rocksalt GaTe, Se_Te center, site fraction 1/16
functional: LDA
remark: doubtful: it includes the strain energy of another functional's geometry
substitution energy: -0.27 eV

trigonal AlIn5P4Sb2 in P3m1, As_Sb center (site 1 of 2), site fraction 1/6
functional: r2SCAN
substitution energy: -0.65 eV